DFT results

The (110) face of InZnScMg (space group F-43m, No. 216) (thickness t = 21.6 Å) was studied in rMS-RPBEl (remark: doubtful: it includes the strain energy of another functional's geometry), where its surface energy per unit area equals 0.84 J m-2. The point defect V_{S}^{×} (next to 3 Cd and 1 Mg) in ordered Mg0.4Cd0.6S (space group Imm2, No. 44) (30-atom cell, μ_i = μ_i(pure element)) was studied in r²SCAN, where its defect formation energy equals 3.27 eV. Within r²SCAN, the (10-11) face of Ti2N (dititanium nitride) (space group P-31m, No. 162) (thickness t = 12.9 Å) is found to have an E_vac − E_F of 2.95 eV. The point defect K_{Cs} (4-fold site) in In2Cs4S5 (space group P-1, No. 2) (1-in-16 replacement) was studied in HSE, where its lattice parameter along the a axis equals 8.062 Å, its lattice parameter b equals 9.764 Å, its lattice parameter c equals 11.16 Å, its average bond length at the dopant site (4 nearest neighbors) equals 3.354 Å and its relative change in volume per atom equals -0.478 %. An isolated sheet of MnAsS4 (space group C2/m, No. 12) (1L) was studied in r2SCAN+rVV10, where its cleavage energy E_cl equals 0.31 J m-2. The (010) face of Al8Ir2Ge (space group C2/m, No. 12) (thickness t = 14.2 Å) was studied in r²SCAN, where its average DOS within approximately ±0.2 eV of the Fermi level equals 0.319 states/eV per atom. The point defect V_{Ca}^{×} in Mg2Ca6N (space group Fm-3m, No. 225) (36-atom cell, μ_i = μ_i(pure element)) was studied in GGA-PBEsol, where its defect formation energy equals 1.35 eV. Within r²SCAN, the point defect P_{S} (4-fold site) in VTiS3 (space group P21/m, No. 11) (1-in-18 replacement) is found to have a substitution energy of 1.41 eV. Within SCAN, K3Cs3Te2SSe3 (space group R3, No. 146) (remark: doubtful: it includes the strain energy of another functional's geometry) is found to have an energy of mixing ΔE_mix (reference states: CsKTeSe and CsKSSe, both in space group P3m1) of 5.990 meV atom⁻¹. Within WC, the (10-10) face of GaZn2Ca3 (space group P-3m1, No. 164) (thickness t = 13.3 Å) is found to have an E_vac − E_F of 2.26 eV. The (010) face of ordered Ga0.5Al0.5N (space group Cm, No. 8) (thickness t = 4.7 Å) was studied in HSE06@PBE, where its ionization potential equals 6.29 eV. Zn3Mg4 (space group P63/m, No. 176) was studied in MACE-MPA-0 (machine-learned potential), where its heat of formation equals -0.04 eV/atom. Within rev-vdW-DF2, CsCl-type AlPd is found to have an average DOS within approximately ±0.4 eV of the Fermi level of 0.323 states/eV per atom. The point defect Co_{Ir} in IrB (iridium monoboride) (space group Cmcm, No. 63) (1-in-16 replacement) was studied in r²SCAN, where its substitution energy equals 0.88 eV. Al4Co3FeMn4 (space group I4mm, No. 107) was studied in GGA-PBEsol, where its atomic volume equals 11.3 Å³/atom. Within HSE, the point defect Ag_{Zn} in ZnPd4Y2Si3 (space group P-4m2, No. 115) (1-in-4 replacement) (remark: doubtful: it includes the strain energy of another functional's geometry) is found to have a substitution energy of 1.13 eV. Within MACE-MPA-0 (machine-learned potential), W3V (space group Fm-3m, No. 225) is found to have an atomic volume of 15.5 Å³/atom. Cu2Au3 (space group R-3m, No. 166) was studied in r²SCAN, where its lattice parameter along the a axis equals 2.865 Å and its lattice parameter c equals 32.53 Å. Within r²SCAN, the point defect Pt_{Ni} (4-fold site) in Ga4Ni3IrY2 (space group C222, No. 21) (1-in-9 replacement) is found to have a substitution energy of -1.13 eV. La4H3F9 (space group Cm, No. 8) was studied in HSE, where its heat of formation equals -3.39 eV/atom. Within r2SCAN+D3(BJ), a neutral Al-on-Ge antisite in Pd7AlGe2 (space group I4/mmm) (30-atom cell) is found to have an average DOS within approximately ±0.4 eV of the Fermi level of 0.268 states/eV per atom. Within r2SCAN+rVV10, BiSc3Se4TeS (space group Cm, No. 8) is found to have a heat of formation of -1.46 eV/atom. ordered Ba0.25Sr0.75PtIn2 (space group Cm, No. 8) was studied in GGA-PBEsol, where its avg. distance from Ba to its 13 NNs equals 3.465 Å and its avg. distance from Sr to its 13 NNs equals 3.437 Å. The (11-20) face of BiSnCuAu (space group P3m1, No. 156) (thickness t = 4.4 Å) was studied in r²SCAN, where its surface energy per unit area equals 0.52 J m-2.